RPBE//r2SCAN+rVV10 gives the reaction BH2* → BH* + H* (decomposition of an adsorbed fragment; the group's H moves to a surface Si atom that is three or more bonds from its site, and its B atom bonds to a surface Si atom that is two bonds from its site) at the two atoms of one dimer (Si-BH2 and Si-H) on otherwise clean Si(001)-2×1, strained by +1.5% in its plane (2.44 nm² cell) (remark: not checked against measurements; a bare dimer is flat rather than buckled in some state; on this stretched face a flat dimer may be lower; other bonds change too; the surface rearranged as it relaxed) a reaction energy, E(products) − E(reactants) of -0.43 eV.